We ran r2SCAN on the Y-Mg-Al compound Y6MgAl5 (Cmmm) and found that its volume-specific absorption cross-section σ_abs/V of a small sphere in H₂O (400–700 nm) is 13 μm²/μm³ and its volume-specific absorption cross-section σ_abs/V of a small sphere in H₂O (700–1350 nm) is 2.6 μm²/μm³.